DFT results

At the r²SCAN level, V at the fcc Cu Σ5 (210)[001] symmetric tilt GB (most stable site, one solute atom per 0.86 nm²) shows a nearest Cu neighbour distance from the V solute of 2.64 Å, a Bader partial charge of the V impurity atom of 1.02 e, a local magnetic moment of the V solute from Hirshfeld analysis of 2.38 Bohr magnetons and a site volume of the V solute from Voronoi tessellation of 14.0 Å^3.